HSE06 hybrid DFT predicts that niobium in an interstitial position (Nb_i) in diamond cubic Si (Fd-3m, No. 227) (charge +2, spin 3/2, about Td symmetry, nucleus: Si with 4 Si at 2.35 to 2.36 Å, 5.96 Å from the atom with the most spin, mean of 12 alike) (remark: sensitive to the k-mesh; the isotropic part lacks core polarization) has a smallest-magnitude principal value of the ²⁹Si hyperfine tensor of -1.48 MHz, an intermediate-magnitude principal value of the ²⁹Si hyperfine tensor of -1.48 MHz and a largest-magnitude principal value of the ²⁹Si hyperfine tensor of -2.45 MHz.